| compound | space group | system | method | remark | result | experimental value |
|---|---|---|---|---|---|---|
| Ga2Ge3N4 | P-1 | - | r2SCAN | - | crystal density 5.53 g/cm3; E_hull (compound itself excluded from the hull) 93 meV per atom; E_coh per atom 4.31 eV/atom | - |
| Cr2S3 | Pbcn | - | r²SCAN+rVV10 | - | crystal density 4.04 g/cm3; E_coh per atom 4.37 eV/atom | Cr2S3 (phase not stated): cohesive energy = 4.05 eV per atom (heats of formation); Cr2S3 (rhombohedral, R-3): density = 3.77 g/cm³ |
| Hg2Te | Cmcm | - | r²SCAN+rVV10 | - | crystal density 9.62 g/cm3; E_hull (compound itself excluded from the hull) 70 meV per atom; E_coh per atom 1.37 eV/atom | - |
| HfAg2 | I4/mmm | - | r2SCAN | - | average volume per atom 18.4 A^3/atom | - |
| Ni6PdPt | Fm-3m | double counting: fixed, bands: pbesol, kelvin: 600 | PBEsol+DMFT at 600 K with a fixed double counting | - | magnetic-ion contribution to the states at the poorer edge of the DMFT gap (0 if there is no gap or a wide band sets it) 0.00 % | - |
| SrAg2F8 | P4/mcc | - | r2SCAN | - | net magnetization 0.00 Bohr magnetons per atom | - |
| Al3YN4 | Pmn2_1 | - | r2SCAN | - | formation enthalpy -1.63 eV/atom | - |
| Pt2HfMgSb2 | I-42d | - | r²SCAN+rVV10 | - | formation enthalpy -0.94 eV/atom | - |
| HfInPSe6 | P2_1/m | - | r²SCAN+rVV10 | - | average volume per atom 26.8 A^3/atom | - |
| AgNbLa2 | P-1 | - | r2SCAN | - | average volume per atom 28.2 A^3/atom | - |
| Y2ZrGeTe6 | P2 | - | r²SCAN+rVV10 | - | net magnetization 0.00 Bohr magnetons per atom | - |
| VSi3C4 | P-43m | - | r2SCAN | - | average volume per atom 10.8 A^3/atom | - |
| Mg3BaO4 | Pmn2_1 | - | r2SCAN | - | formation enthalpy -2.88 eV/atom | - |
| Ba2WO3N | Immm | - | r2SCAN | - | crystal density 7.89 g/cm3; E_hull (compound itself excluded from the hull) 64 meV per atom; E_coh per atom 5.94 eV/atom; N(EF) 0.18 per eV per atom | - |
| In3Te4Br | Cc | - | r²SCAN+rVV10 | - | crystal density 5.34 g/cm3; E_hull (compound itself excluded from the hull) 11 meV per atom; E_coh per atom 2.94 eV/atom | - |
| MoEr2O5 | P4_2/m | - | r2SCAN | 4f moments left out | net magnetization 0.00 Bohr magnetons per atom | - |
| La5Cr5O14 | C2/c | (11-4) surface | r²SCAN+U | - | surface formation energy 1.38 J m-2 | - |
| Ca3LaNiTi2N6 | I4mm | - | r2SCAN | - | shear modulus 42 GPa; modulus of elasticity 113 GPa | - |
| GaMn3V2 | P-3m1 | (01-11)-oriented surface | r2SCAN | - | surface formation energy 2.13 J m-2 | - |
| SnRu3NbSb3 | R3 | - | r²SCAN+rVV10 | - | formation enthalpy -0.01 eV/atom | - |
| MnPtO3 | R3c | - | r²SCAN+U | - | crystal density 8.92 g/cm3; E_hull (compound itself excluded from the hull) 153 meV per atom | - |
| Fe3Tl2RbO6 | P2_1 | - | r²SCAN+rVV10 | - | crystal density 5.92 g/cm3; E_hull (compound itself excluded from the hull) 54 meV per atom; E_coh per atom 4.59 eV/atom | - |
| HfNi2BaO6 | C2/m | - | r²SCAN+U | - | average volume per atom 12.0 A^3/atom | - |
| MnBaF4 | Cmc2_1 | - | r²SCAN+U | - | formation enthalpy -3.58 eV/atom | - |